According to r2SCAN, AmMgH₄ [Cmc2₁, orthorhombic] has a magnetic moment on the americium atom of 5.90 Bohr magnetons.
At the r2SCAN level, NaAmO₂ [I4₁/amd, tetragonal] shows a magnetic moment on the americium atom of 5.46 Bohr magnetons and a magnetic moment on the oxygen atom of -0.09 Bohr magnetons.
At the r2SCAN+rVV10 level, Eu(SH)I [P6₃mc, hexagonal] shows a magnetic moment on the europium atom of 6.86 Bohr magnetons.
At the r2SCAN+U level, SnV₆O₁₂ [R-3, rhombohedral] shows a magnetic moment on the vanadium atom of 1.36 Bohr magnetons.
According to r2SCAN, MoNi₄Pt₃ [Immm, orthorhombic] has a magnetic moment on the molybdenum atom of 0.18 Bohr magnetons.
At the r2SCAN level, ZrMnNi [Imma] shows a magnetic moment on the zirconium atom of -0.63 Bohr magnetons, a magnetic moment on the manganese atom of 3.26 Bohr magnetons and a magnetic moment on the nickel atom of 0.49 Bohr magnetons.
At the r2SCAN+rVV10 level, PuCl2F [R3m] shows a magnetic moment on the plutonium atom of 4.44 Bohr magnetons.
At the r2SCAN+U level, KCr(SO₄)₂ [P-3, trigonal] shows a magnetic moment on the chromium atom of 2.45 Bohr magnetons.
At the r2SCAN level, Fe₁₂SiB₅ [Immm, orthorhombic] shows a magnetic moment on the silicon atom of -0.10 Bohr magnetons.
According to r2SCAN, CoNi₂Cu [Pmmm, orthorhombic] has a magnetic moment on the cobalt atom of 2.06 Bohr magnetons and a magnetic moment on the nickel atom of 0.69 Bohr magnetons.
At the r2SCAN+U level, Eu₂MgNpO₆ [C2/m, monoclinic] shows a magnetic moment on the europium atom of 6.36 Bohr magnetons and a magnetic moment on the neptunium atom of 1.81 Bohr magnetons.
At the r2SCAN level, Zr₃Fe₂Zn₃ [P-62m, hexagonal] shows a magnetic moment on the zirconium atom of -0.24 Bohr magnetons and a magnetic moment on the iron atom of 2.23 Bohr magnetons.
At the r2SCAN+U+rVV10 level, RbCuMnBr₆ [C2, monoclinic] shows a magnetic moment on the copper atom of 0.48 Bohr magnetons and a magnetic moment on the manganese atom of 4.02 Bohr magnetons.
At the r2SCAN level, BaMg₂NiZn [P4/mmm, tetragonal] shows a magnetic moment on the barium atom of 0.07 Bohr magnetons and a magnetic moment on the nickel atom of 0.08 Bohr magnetons.
According to r2SCAN+U+rVV10, LiTlMoCl₆ [C2, monoclinic] has a magnetic moment on the molybdenum atom of 1.46 Bohr magnetons.
At the r2SCAN+U level, KPbCeBr₆ [P-31c, trigonal] shows a magnetic moment on the cerium atom of 1.01 Bohr magnetons.
According to r2SCAN+U, Ca₂NiAtO₆ [P2₁/c, monoclinic] has a magnetic moment on the nickel atom of 1.60 Bohr magnetons and a magnetic moment on the astatine atom of -0.06 Bohr magnetons.
According to r2SCAN+U, K4CuNp3O12 [I4/mmm] has a magnetic moment on the copper atom of 0.62 Bohr magnetons.
At the r2SCAN level, Ni₅InSe₈ [F-43m, cubic] shows a magnetic moment on the indium atom of 0.03 Bohr magnetons.
At the r2SCAN level, YIrSi [P4/nmm, tetragonal] shows a magnetic moment on the yttrium atom of 0.07 Bohr magnetons.
At the r2SCAN level, YScAs [P4/nmm] shows a magnetic moment on the yttrium atom of -0.06 Bohr magnetons and a magnetic moment on the scandium atom of 0.25 Bohr magnetons.
At the r2SCAN level, TlNp(SO₄)₂ [C2/m, monoclinic] shows a magnetic moment on the neptunium atom of 3.52 Bohr magnetons.
According to r2SCAN+U, AgCoMnCl₆ [P-31c, trigonal] has a magnetic moment on the silver atom of -0.19 Bohr magnetons, a magnetic moment on the cobalt atom of 2.67 Bohr magnetons and a magnetic moment on the manganese atom of 4.20 Bohr magnetons.
At the r2SCAN level, rhombohedral Y2Fe17 [R-3m] shows a magnetic moment on the yttrium atom of -0.39 Bohr magnetons.